DFT results

Compound; Space group; Case; Method; Remark; Result
Mg2FeIr5B2; P4/mbm; (110) surface, slab: large; learned potential, on a structure that it relaxed and DFT didn't; -; E_ads of CO (MLIP energy and geometry, no DFT relaxation) -2.034 eV
KNb₄O₆; P4/mmm; -; DFT (r2SCAN); -; bulk modulus B0 196 GPa
TlLuTe₂; R-3m; -; DFT (r2SCAN); -; E_f -1.17 eV atom⁻¹
Ac₃AlS₆(110); Cmc2₁; -; r2SCAN+rVV10; -; surface energy 0.72 J m-2
Sn3F8; P21/c; -; r2SCAN+rVV10; -; volume 15.0 A^3/atom
ThRh3Zn2; P-3m1; -; DFT (r2SCAN); -; bulk modulus B0 156 GPa
YPt₂Al(10-13); P6₃/mmc; -; DFT (r2SCAN); -; surface energy 1.46 J m-2
ordered CaTe₀.₂₅S₀.₇₅; Pm-3m; -; DFT (r2SCAN); -; E_f -2.23 eV atom⁻¹
BaNi₄TlAs₄; Cmmm; -; DFT (r2SCAN); -; bulk modulus B0 59 GPa
V5GeSi2; Fmmm; -; DFT (r2SCAN); -; "surface energy weighted by Wulff facet area fractions 2.34 J m-2; proportion of the equilibrium particle surface occupied by the dominant facet type 30 %; equilibrium crystal shape (ECS) flatness 1.118; elongation of the Wulff shape 1.01; sphericity (Wulff construction) 0.98; nanoparticle formation energy (size 5 nm) -0.331 eV atom⁻¹"
TiVC2; R-3m; (10-14) surface; DFT-PBEsol; -; surface energy 1.65 J m-2
Nd₅Se₂S₂(0001); R-3m; -; DFT (r2SCAN); on (0001), with the saddle 0.23 eV below the gas; energy barrier for dissociating gaseous NH₃ on the surface (r²SCAN) 0.00 eV
NdNiGe; Pnma; -; DFT (r2SCAN); -; E_f -0.72 eV atom⁻¹
chalcopyrite MgGeSb₂; -; Na at the Mg position; the study of a defect (r2SCAN+rVV10, against HSE06's band edges); -; defect formation energy (DFE) with EF at the center of the band gap, under defect-favoring growth conditions 1.12 eV
NbRuB₃; Cmcm; -; DFT (r2SCAN); the magnetic order is undecided; magnetic moment 0.00 μB/atom
ZrTi2Al; Amm2; interstitial O; DFT (r2SCAN); -; "single-atom oxygen binding energy in the host 5.76 eV; partial atomic volume of a single added O atom 3.3 Å3; change in total magnetization of the cell upon insertion of one O atom 0.23 μB"
BiMg₂VO₆; Cmcm; -; G0W0@r2SCAN (with r2SCAN's spin-orbit coupling added); -; calculated energy of the minimum direct gap above Eg in G₀W₀ with SO coupling 0.06 eV
RuSi₂; C2/m; -; DFT (r2SCAN); -; bulk modulus B0 193 GPa
Th₂CN; R-3m; -; r2SCAN+rVV10; -; "density 11.14 g/cm^3; energy relative to competing phases -3 meV/atom; cohesive energy Ec 7.44 eV atom⁻¹; DOS(EF) 0.31 per eV per atom"
Na3Ti2Si2O8(PO4); Cc; -; hybrid DFT (HSE06); -; calculated band gap Eg 4.71 eV
Th₃Rh₇Be₂; R-3m; -; DFT (r2SCAN); -; "density 11.98 g/cm^3; energy relative to competing phases 89 meV/atom; cohesive energy Ec 6.06 eV atom⁻¹; DOS(EF) 0.71 per eV per atom"
Sc3ZnGa2; P-3m1; (01-11) surface; DFT (r2SCAN); -; E_vac − EF 3.79 eV
Sr₆BiAl(BO₃)₆; R-3; -; hybrid DFT (HSE06); -; calculated direct gap Eg^dir 5.59 eV
CdZn₂S₃; Cc; -; DFT (r2SCAN); -; calculated direct gap Eg^dir 2.18 eV
Y₂Co; C2/m; -; DFT (r2SCAN); -; bulk modulus B0 49 GPa
SrGdBi; I4/mmm; -; DFT-PBEsol; -; volume 33.5 A^3/atom
AlB2-type magnesium diboride(0001); -; -; DFT (r2SCAN); on (0001), next to B and Mg; "energy barrier for dissociating gaseous H₂ on the surface (r²SCAN) 0.424 eV; r2SCAN dissociative adsorption energy of H₂ (adjacent fragments) -1.34 eV; r2SCAN TS energy for H₂ dissociation relative to the gas-phase molecule and clean surface 0.42 eV"
Nb₅GaSb₂; I4/mcm; -; DFT (r2SCAN); -; volume 18.3 A^3/atom
Hf5Sb9; P4/n; (001) surface; DFT (r2SCAN); -; DFT-r2SCAN adsorption energy of atomic fluorine -1.005 eV
Rb₃In₂Sb₃; Cmcm; -; DFT (r2SCAN); -; "surface energy weighted by Wulff facet area fractions 0.19 J m-2; proportion of the equilibrium particle surface occupied by the dominant facet type 51 %; equilibrium crystal shape (ECS) flatness 2.254; elongation of the Wulff shape 1.54; sphericity (Wulff construction) 0.78; nanoparticle formation energy (size 5 nm) -0.439 eV atom⁻¹"
La₂Ni₄GeSb₃; P4mm; -; DFT (r2SCAN); -; magnetic moment 0.00 μB/atom
CoNi₈; P-3m1; -; DFT (r2SCAN); -; volume 10.5 A^3/atom